{"compound": "chlorinated monoclinic HfO2(-111), with 2.3 terminal Cl and 6.9 bridging Cl per nm²", "system": "one impact of a neutral 25 eV Ar atom, incident along the normal, aimed at a point 0.1 Å from the highest Hf atom, on a line that passes 0.10 Å from Hf at the top and 1.27 Å from O 1.5 Å below the top, slab at 0 K", "method": "r2SCAN molecular dynamics", "remark": "one trajectory, not a mean", "greatest depth of the Ar (below the host's highest atom, negative above it) [Å]": -1.54, "closest approach of the projectile to any Cl atom [Å]": 2.21, "closest approach of the projectile to any Hf atom [Å]": 1.64, "closest approach of the projectile to any O atom [Å]": 2.48, "greatest recoil energy of any of the slab's O atoms [eV]": 0.94, "greatest recoil energy of any of the slab's Hf atoms [eV]": 7.78}
{"compound": "bare W(110) slab", "system": "one impact of a neutral 50 eV Ar atom, incident along the normal, on a line that passes 0.87 Å from W at the top and 0.84 Å from W 2.1 Å below the top, slab at 0 K", "method": "r2SCAN molecular dynamics", "remark": "one trajectory, not a mean", "greatest depth of the Ar (below the host's highest atom, negative above it) [Å]": -0.75, "closest approach of the projectile to any W atom [Å]": 1.44, "greatest recoil energy of any of the slab's W atoms [eV]": 12.88}
{"compound": "H-terminated Si(100)-(2×1) (one H per dimer atom)", "system": "one impact of a neutral 25 eV Ar atom, incident along the normal, aimed at a point 0.1 Å from the middle of the widest gap between the top atoms, on a line that passes 1.91 Å from Si 1.2 Å below the top and 0.15 Å from Si 2.5 Å below the top, slab at 0 K", "method": "r2SCAN molecular dynamics", "remark": "the slab is thin for this impact; one trajectory, not a mean", "greatest depth of the Ar (below the host's highest atom, negative above it) [Å]": 3.77}
{"compound": "graphite(0001)", "system": "one impact of a neutral 48 eV Ar atom, incident along the normal, on a line that passes 0.70 Å from C at the top and 0.72 Å from C at the top, slab at 0 K", "method": "r2SCAN molecular dynamics", "remark": "one trajectory, not a mean", "greatest depth of the Ar (below the host's highest atom, negative above it) [Å]": 0.52, "closest approach of the projectile to any C atom [Å]": 1.44, "greatest recoil energy of any of the slab's C atoms [eV]": 8.22}